silicon carbide (SiC) (space group P6$_{3}$mc) (4H polytype, in biaxial tension in (0001), equal strains in the plane, free along its normal) was studied in r2SCAN, where its Si-C bond length (most elongated bond) under a biaxial strain of 22% equals 2.249 angstrom, its Si-C bond length (most elongated bond) under a biaxial strain of 24% equals 2.284 angstrom and its Si-C bond length (most elongated bond) under a biaxial strain of 26% equals 2.318 angstrom.